{"compound": "In4Se3S", "space_group": "Pm", "system": "neutral S vacancy, 32-atom cell", "method": "DFT (LDA)", "calculated widest gap near the Fermi level [eV]": 0.444, "calculated gap between filled and empty levels [eV]": 0.444}